Simulation summary

Crystal & Symmetry & Case & Method & Remark & Result \\
\hline
CoAl3 & Cmcm & neutral Al vacancy (12-fold site), 24-atom cell, Co-rich & DFT-PBEsol & - & defect formation energy 1.39 eV \\
BaNb$_2$O$_6$ (barium niobium oxide) & Pbam & Ru dopant on a Nb site (Ru$_{Nb}$), 1 in 8 & r²SCAN+D3(BJ)-ATM & - & total magnetization of the cell 3 Bohr magnetons; maximum local spin moment 1.657 Bohr magnetons \\
CoPt$_2$O$_6$ (cobalt platinum oxide) & - & slab model of the (10$\bar{1}$0) surface, about 13 Å thick (on the ordered crystal's own axes) & BEEF-vdW & - & vacuum work function 6.22 eV \\
intermetallic LaZnAl & C2/m & - & hybrid DFT (HSE06) & doubtful: it includes the strain energy of another functional's geometry & E$_{form}$ -0.50 eV per atom \\
Y$_2$Zn$_6$Ge$_3$ (yttrium zinc germanide) & P31m & - & EV93 & - & near-Fermi-level density of states (DOS, window half-width ≈ 0.4 eV) 0.179 states/eV per atom \\
ScHf5C6 & C2/m & V substituting for Hf (site 1 of 3), 1 in 20 & PET-MAD-S 1.6 (machine-learned potential) & - & ΔE$_{sub}$ 1.42 eV \\
CaCuSb & P63/mmc & (11-20) surface, 4.4 Å film & DFT-PBEsol & - & VBM depth below vacuum 4.12 eV \\
CaTa$_2$O$_6$ (calcium tantalum oxide) & C2/m & - & MACE-MPA-0+D3(BJ) (machine-learned potential) & - & G$_{Hill}$ 53.81 GPa; Young's modulus (Voigt–Reuss–Hill average) 136.9 GPa; ν$_H$ 0.272; longitudinal wave speed c$_L$ in a polycrystal 5.100 km/s; polycrystalline shear wave velocity 2.853 km/s; θ$_D$ from the mean sound velocity 393.3 K \\
TaNb14Sb & P4/mmm & neutral Nb vacancy (site 1 of 5), 32-atom cell & r²SCAN+SOC & - & near-Fermi-level density of states (DOS, window half-width ≈ 0.4 eV) 1.063 states/eV per atom \\
CaPt$_3$P (calcium platinum phosphide) & I4mm & neutral native P interstitial (P$_{i}$), 25-atom cell, from the pure elements & hybrid DFT (HSE06) & doubtful: it includes the strain energy of another functional's geometry & defect formation energy 1.74 eV \\
ordered ZnSe$_{0.5}$Te$_{0.5}$ & I$\bar{4}$2d & (110) slab, 14.5 Å film & PET-OMat-S (machine-learned potential) & - & surface formation energy 0.25 J/m2 \\
Zn$_6$Cd$_2$Se$_5$STe$_2$ & Cm & - & hybrid DFT (HSE06) & - & average distance from Se to its 4 nearest neighbors 2.536 Å; average distance from S to its 4 nearest neighbors 2.450 Å \\
ScCuB & Cmcm & neutral Cu vacancy, 30-atom cell & hybrid DFT (HSE06) & - & near-Fermi-level density of states (DOS, window half-width ≈ 0.4 eV) 0.268 states/eV per atom \\
MnSn2SbO8 & Cmmm & - & DFT-PBEsol & - & near-Fermi-level density of states (DOS, window half-width ≈ 0.4 eV) 0.163 states/eV per atom; spin polarization near the Fermi level 88.58 %; maximum local spin moment 3.357 Bohr magnetons \\
intermetallic MgScZnIn & F$\bar{4}$3m & Ag dopant on a Mg site (Ag$_{Mg}$), 1 in 8 & hybrid DFT (HSE06) & - & near-Fermi-level density of states (DOS, window half-width ≈ 0.4 eV) 0.292 states/eV per atom \\
intermetallic ScHfRhZn & P4mm & (110) slab, 4.6 Å film & hybrid DFT (HSE06) & - & near-Fermi-level density of states (DOS, window half-width ≈ 0.2 eV) 0.668 states/eV per atom \\
VNiGe (vanadium nickel germanide) & Pnma & (001) slab, 14.0 Å film & DFT-PBEsol & - & surface formation energy 2.35 J/m2 \\
intermetallic MgMnPd$_6$ & I4mm & - & PET-OMat-S (machine-learned potential) & - & G$_{Hill}$ 43.44 GPa; Young's modulus (Voigt–Reuss–Hill average) 117.3 GPa; elastic stiffness constant C$_{11}$ 159.3 GPa; elastic stiffness constant C$_{12}$ 112.4 GPa; elastic stiffness constant C$_{13}$ 118.6 GPa; elastic stiffness constant C$_{33}$ 156.9 GPa \\
Zn$_3$CdS$_2$Se$_2$ & Cm & - & DFT (r2SCAN) & - & E$_{form}$ -0.87 eV per atom \\
PtPd5GeSi2 & Amm2 & (010) surface, 16.7 Å film & hybrid DFT (HSE06) & doubtful: it includes the strain energy of another functional's geometry & surface formation energy 1.45 J/m2 \\
Sr2Pd3 & C2/c & Ba substituting for Sr, 1 in 12 & SevenNet-l3i5 (machine-learned potential) & - & ΔE$_{sub}$ 0.16 eV \\
intermetallic Ta$_5$Co & C2/m & (100) slab, 4.8 Å film & HSE12s & doubtful: it includes the strain energy of another functional's geometry & surface formation energy 2.46 J/m2 \\
Pd3Au2In2 & R-3m & - & DFT (r2SCAN) & - & a 4.559 Å; c 20.38 Å \\
SrGeF$_6$ & Fm$\bar{3}$m & (110) slab, 8.9 Å film & DFT (r2SCAN) & - & electron affinity 2.57 eV \\